{"formula": "bare monoclinic HfO2(-111)", "case": "surface O atom (bonded to 2 Hf, and to Zr of the adsorbate; 0.1 Å above the adsorbate-free surface's top heavy atom) beside the adsorbed product of the step ZrCp(NMe2)3 → Zr(C5H5)(NMe2)2* + NMe2*, coverage 0.76 per nm²", "xc": "HSE06 ΔSCF on r²SCAN+rVV10 geometries", "remark": "its lab check passed, but had no case like this; the product may have lower forms", "core-level O 1s binding energy (from the vacuum level of the adsorbate-free surface, calibrated to one measured line) [eV]": 535.32, "core-level O 1s binding-energy shift (relative to the substrate's own line) [eV]": -0.16}